DFT results

* C10H13NaO9 [P-1]: r2SCAN+rVV10 distance to the next valence band 0.00 eV
* Ba2(H2PO3)2(C2O4) [C2/c]: r2SCAN+rVV10 distance to the next valence band 0.00 eV
* NaAg3F4 (sodium silver fluoride) [Pmmn]: DFT (r2SCAN) distance to the next valence band 0.00 eV
* AlS [Pnnm]: DFT (r2SCAN) distance to the next valence band 0.93 eV
* HfP2S6 [Fdd2]: r2SCAN+rVV10 distance to the next valence band 0.13 eV
* C14H15IO4S [P-1]: r2SCAN+rVV10 distance to the next valence band 0.02 eV
* Rb4ThO4 (rubidium thorium oxide) [C2/m]: DFT (r2SCAN) distance to the next valence band 0.27 eV
* C9H11Cl2NO2 [C2/m]: r2SCAN+rVV10 distance to the next valence band 0.00 eV
* LiTlSnF4 (lithium thallium tin fluoride) [P2_1/m]: DFT (r2SCAN) distance to the next valence band 0.98 eV
* Rb2CsAt3 [P-3m1]: r2SCAN+rVV10 distance to the next valence band 0.00 eV
* BiLaO2Te [I4mm]: DFT (r2SCAN) distance to the next valence band 0.91 eV
* C10H16N2S2 [C2/c]: r2SCAN+rVV10 distance to the next valence band 0.00 eV
* C15H12N4O4S [P-1]: r2SCAN+rVV10 distance to the next valence band 0.01 eV
* Ba3Hf2ZrO9 (barium hafnium zirconium oxide) [P-3m1]: DFT (r2SCAN) distance to the next valence band 0.00 eV
* C10H8CdN2O2S2 [P2_1/c]: r2SCAN+rVV10 distance to the next valence band 0.00 eV
* Cs2Zn3S4 (cesium zinc sulfide) [Ibam]: r2SCAN+rVV10 distance to the next valence band 0.00 eV
* K4SnO3 (potassium tin oxide) [Pbca]: DFT (r2SCAN) distance to the next valence band 0.00 eV
* RbVO6HP [Pbca]: DFT (r2SCAN) distance to the next valence band 0.00 eV
* CdBeBr4 (cadmium beryllium bromide) [P-42c]: r2SCAN+rVV10 distance to the next valence band 0.07 eV
* Fr2AgAlF6 [Fm-3m]: DFT (r2SCAN) distance to the next valence band 0.00 eV
* BiLa3O4Cl4 [Amm2]: DFT (r2SCAN) distance to the next valence band 0.30 eV
* Sr3Se2S [P-3m1]: r2SCAN+rVV10 distance to the next valence band 0.00 eV
* AgAsF6 [P-31c]: DFT (r2SCAN) distance to the next valence band 0.00 eV
* PtO2 (platinum oxide) [R-3m]: r2SCAN+rVV10 distance to the next valence band 0.01 eV
* Tb2GeTaN5 [Cmc2_1]: DFT (r2SCAN) distance to the next valence band 0.03 eV
* C11H17NO9Zn [P1]: r2SCAN+rVV10 distance to the next valence band 0.07 eV
* FrBe4As3 [P4/mmm]: DFT (r2SCAN) distance to the next valence band 0.00 eV
* Ba2As3 [P21/c]: r2SCAN+rVV10 distance to the next valence band 0.00 eV
* C8H5F [P21]: r2SCAN+rVV10 distance to the next valence band 0.00 eV
* C14H14Br2O2Se [P-1]: r2SCAN+rVV10 distance to the next valence band 0.00 eV
* low-temperature GeS2 [Fdd2]: r2SCAN+rVV10 distance to the next valence band 0.00 eV
* RbNa2Cu3As2 [R-3m]: DFT (r2SCAN) distance to the next valence band 0.00 eV